Crystal	Symmetry	Method	Magnetic moment per atom [μB per atom]
beta-manganese dioxide	P42/mnm, No. 136	revPBE	0.00
rhombohedral Zn2BiCo3O8	R-3m, No. 166	DFT (r2SCAN)	0.00